{"compound": "tetragonal SnCo8", "space_group": "I4/mmm", "method": "r2SCAN meta-GGA", "ΔEf [eV atom⁻¹]": 0.1}
{"compound": "tetragonal NiCoZrSi2", "space_group": "I-4m2", "method": "RPA@PBEsol", "remark": "doubtful: it includes the strain energy of another functional's geometry", "ΔEf [eV atom⁻¹]": -0.7}
{"compound": "monoclinic W3Si5Ge", "space_group": "C2", "method": "HSE06 hybrid DFT", "ΔEf [eV atom⁻¹]": -0.2}
{"compound": "tetragonal Al2Ga2InSb5", "space_group": "I-4m2", "method": "DFT (PBEsol)", "ΔEf [eV atom⁻¹]": -0.1}
{"compound": "tetragonal GeO2", "space_group": "I-4", "experimental value": "GeO2 (phase not stated): formation enthalpy = -2.004 eV/atom (298 K)", "method": "DFT (PBEsol)", "ΔEf [eV atom⁻¹]": -1.6}
{"compound": "rhombohedral GaIn4P2Sb3", "space_group": "R3m", "method": "PET-OMat-S (machine-learned potential)", "ΔEf [eV atom⁻¹]": -0.1}
{"compound": "tetragonal AlCa2Ba", "space_group": "P4/mmm", "method": "HSE06 hybrid DFT", "ΔEf [eV atom⁻¹]": 0.0}
{"compound": "hexagonal Zn2K2PAs", "space_group": "P-6m2", "method": "DFT (PBEsol)", "ΔEf [eV atom⁻¹]": -0.4}